DFT results

crystal & symmetry & theory & E$_f$ [eV per atom] & measured \\
\hline
AlCoLa & P4/nmm & r2SCAN & -0.31 & - \\
AlO$_3$Y & Ia-3 & r2SCAN & -3.59 & AlO3Y (perovskite, Pnma): formation enthalpy = -1813.4 kJ/mol, or -3.7589 eV/atom (298 K) \\